First-principles data

Within DFT-r2SCAN, the Zr-Cu-Al compound ZrCuAl (space group P-6m2, no. 187) (remark: doubtful: two programs disagree under PBEsol) is found to have a polarization-averaged intraband plasma energy of 2.533 eV, an intraband plasma frequency ωp (E ∥ ab) of 2.847 eV, an intraband plasma frequency ωp (E ∥ c) of 1.746 eV, a mean ρ0 × λ over crystal directions of 29.16 10⁻¹⁶ Ω m² and a ρλ along the c-axis of 50.15 10⁻¹⁶ Ω m².

Within DFT-PBEsol, scandium copper oxide (Sc3CuO) (space group Pm-3m, no. 221) is found to have a polarization-averaged intraband plasma energy of 2.693 eV, a mean ρ0 × λ over crystal directions of 16.36 10⁻¹⁶ Ω m², a Poisson's ratio (Voigt–Reuss–Hill average) of 0.250, a longitudinal acoustic velocity (polycrystalline average) of 6.694 km s⁻¹, a speed of sound (shear waves, polycrystal) of 3.863 km s⁻¹ and a Debye temperature derived from elastic moduli of 509.7 K.

Within DFT-PBEsol, SrPtZn (space group P63/mmc) (on the lattice of BaPtZn) is found to have a polarization-averaged intraband plasma energy of 4.886 eV, an intraband plasma frequency ωp (E ∥ ab) of 5.295 eV, an intraband plasma frequency ωp (E ∥ c) of 3.942 eV, a mean ρ0 × λ over crystal directions of 16.91 10⁻¹⁶ Ω m², a resistivity–mean free path product in the basal plane of 14.73 10⁻¹⁶ Ω m² and a ρλ along the c-axis of 24.06 10⁻¹⁶ Ω m².

copper niobium germanide (CuNbGe) (space group I4/mmm, no. 139) was studied in DFT-PBEsol (remark: doubtful), where its polarization-averaged intraband plasma energy equals 3.114 eV, its intraband plasma frequency ωp (E ∥ ab) equals 3.271 eV, its intraband plasma frequency ωp (E ∥ c) equals 2.774 eV and its ρλ along the c-axis equals 35.37 10⁻¹⁶ Ω m².

Hf3CN (space group R3m, no. 160) was studied in DFT-PBEsol, where its polarization-averaged intraband plasma energy equals 3.129 eV, its intraband plasma frequency ωp (E ∥ ab) equals 3.271 eV, its intraband plasma frequency ωp (E ∥ c) equals 2.825 eV, its mean ρ0 × λ over crystal directions equals 14.66 10⁻¹⁶ Ω m², its resistivity–mean free path product in the basal plane equals 13.57 10⁻¹⁶ Ω m² and its ρλ along the c-axis equals 17.44 10⁻¹⁶ Ω m².

Within DFT-PBEsol, KHg2-type SrAl2 (remark: doubtful) is found to have a polarization-averaged intraband plasma energy of 2.687 eV.

Within DFT-PBEsol, the Hf-Ag-Cu compound HfAgCu (space group P4/nmm, no. 129) is found to have a polarization-averaged intraband plasma energy of 3.052 eV, an intraband plasma frequency ωp (E ∥ ab) of 3.426 eV, an intraband plasma frequency ωp (E ∥ c) of 2.115 eV, a mean ρ0 × λ over crystal directions of 21.29 10⁻¹⁶ Ω m², a resistivity–mean free path product in the basal plane of 16.35 10⁻¹⁶ Ω m² and a ρλ along the c-axis of 53.72 10⁻¹⁶ Ω m².

Within DFT-PBEsol, magnesium titanium carbide (MgTi3C) (space group Pm-3m, no. 221) is found to have a polarization-averaged intraband plasma energy of 3.370 eV, a mean ρ0 × λ over crystal directions of 14.50 10⁻¹⁶ Ω m², a Poisson's ratio (Voigt–Reuss–Hill average) of 0.203, a longitudinal acoustic velocity (polycrystalline average) of 8.387 km s⁻¹, a speed of sound (shear waves, polycrystal) of 5.117 km s⁻¹ and a Debye temperature derived from elastic moduli of 682.2 K.

Within DFT-r2SCAN, the Ba-Sr-Ag-Zn compound BaSrAg2Zn2 (space group P-3m1, no. 164) is found to have a polarization-averaged intraband plasma energy of 4.519 eV, an intraband plasma frequency ωp (E ∥ ab) of 5.159 eV, an intraband plasma frequency ωp (E ∥ c) of 2.838 eV, a mean ρ0 × λ over crystal directions of 18.15 10⁻¹⁶ Ω m², a resistivity–mean free path product in the basal plane of 14.59 10⁻¹⁶ Ω m² and a ρλ along the c-axis of 35.45 10⁻¹⁶ Ω m².

copper scandium indium nitride (CuSc2InN) (space group P4/mmm, no. 123) was studied in DFT-r2SCAN (remark: doubtful), where its polarization-averaged intraband plasma energy equals 4.424 eV, its intraband plasma frequency ωp (E ∥ c) equals 4.195 eV and its ρλ along the c-axis equals 14.71 10⁻¹⁶ Ω m².

NbTiMo4 (space group P3m1) was studied in DFT-r2SCAN, where its polarization-averaged intraband plasma energy equals 6.132 eV, its intraband plasma frequency ωp (E ∥ ab) equals 6.300 eV, its intraband plasma frequency ωp (E ∥ c) equals 5.780 eV, its mean ρ0 × λ over crystal directions equals 8.632 10⁻¹⁶ Ω m², its resistivity–mean free path product in the basal plane equals 8.111 10⁻¹⁶ Ω m² and its ρλ along the c-axis equals 9.906 10⁻¹⁶ Ω m².

the La-Sc-In compound LaScIn4 (space group P6/mmm, no. 191) was studied in DFT-r2SCAN, where its polarization-averaged intraband plasma energy equals 2.989 eV, its intraband plasma frequency ωp (E ∥ ab) equals 3.092 eV, its mean ρ0 × λ over crystal directions equals 26.02 10⁻¹⁶ Ω m², its resistivity–mean free path product in the basal plane equals 27.32 10⁻¹⁶ Ω m² and its ρλ along the c-axis equals 23.77 10⁻¹⁶ Ω m².

Within DFT-PBEsol, BaAuSi (space group Pmma) (on the lattice of SrAuSi) is found to have a polarization-averaged intraband plasma energy of 3.866 eV and a mean ρ0 × λ over crystal directions of 22.21 10⁻¹⁶ Ω m².

the Mg-Pd compound MgPd2 (space group Fd-3m, no. 227) was studied in DFT-r2SCAN, where its polarization-averaged intraband plasma energy equals 6.283 eV and its mean ρ0 × λ over crystal directions equals 8.540 10⁻¹⁶ Ω m².

CaSc2Au3 (space group P4/mmm) (on the lattice of CaY2Au3) was studied in DFT-r2SCAN (remark: doubtful: a control may not isolate what it is meant to, or may not be quite as described), where its polarization-averaged intraband plasma energy equals 4.544 eV, its intraband plasma frequency ωp (E ∥ c) equals 2.999 eV, its mean ρ0 × λ over crystal directions equals 13.51 10⁻¹⁶ Ω m² and its ρλ along the c-axis equals 23.10 10⁻¹⁶ Ω m².

Within DFT-PBEsol, In3Li (space group Pm-3m) (on the lattice of In3Ga) is found to have a polarization-averaged intraband plasma energy of 8.657 eV and a mean ρ0 × λ over crystal directions of 8.437 10⁻¹⁶ Ω m².